* SrF2 (Fm-3m), fluorite-type structure, in shear on (111) along [11-2], other stresses relaxed: DFT-PBEsol true (Cauchy) shear stress when sheared by 21% 7.58 GPa